DFT results

formula  space group  case  functional  result  observed
LiSr3OsO6  R-3c  -  r2SCANh  magnetic moment 0.00 μB/atom  -
RhVS4  P4_122  -  r2SCAN+rVV10  volume 18.0 Å³/atom  -
Mn5AgAs2  Pmmn  -  r2SCAN+rVV10  density 7.09 g/cm³; energy above competing phases 19 meV/atom; cohesive energy 3.60 eV/atom; states at Fermi level 0.47 per eV per atom  -
Ca2Fe2TaN5  C2/m  -  DFT (r2SCAN)  magnetic moment 0.00 μB/atom  -
Cs3Li2Al3TiF18  R3m  start: r²SCAN  G0W0@r2SCAN  least direct gap by G0W0 from r2SCAN 9.98 eV; excess of the least direct gap over the band gap by G0W0 from r2SCAN 0.00 eV  -
Zn3Sb2  C2/c  non-spin-polarized  r2SCAN+rVV10  density 6.14 g/cm³; cohesive energy 2.14 eV/atom; states at Fermi level 0.039 per eV per atom  Zn3Sb2 (orthorhombic): density 6.33 g/cm³
(C2H5ON)(As4O6)  C2  -  HSE06+D3  magnetic moment 0.00 μB/atom  -
rutile HfO2  -  -  r2SCAN+U  density 9.27 g/cm³  HfO2 (phase not stated): density 10.108 g/cm³ (X-ray diffraction)
Mg9SiSb2N2  P-3m1  -  r2SCAN+rVV10  shear modulus 52 GPa; Young's modulus 126 GPa  -
Pb7C2  Pmma  -  DFT (r2SCAN)  density 9.75 g/cm³; energy above competing phases 288 meV/atom; cohesive energy 3.60 eV/atom; states at Fermi level 0.45 per eV per atom  -
siderotil (FeSO4·5H2O)  -  -  hybrid DFT (HSE06)  calculated least direct gap 4.30 eV  -
SrYAlTiO6  Pc  -  DFT (r2SCAN)  formation energy -3.50 eV/atom  -
CoIr  R-3m  -  DFT (r2SCAN)  formation energy 0.05 eV/atom  -
Bi3RhZrIr3O14  R-3m  -  DFT (r2SCAN)  density 10.09 g/cm³; cohesive energy 5.01 eV/atom; states at Fermi level 0.363 per eV per atom  -
In3Ge2  Cmcm  -  DFT (r2SCAN)  volume 25.6 Å³/atom  -
CrTe  P4/nmm  (0 0 1) slab  r2SCAN+rVV10  work function 5.06 eV  -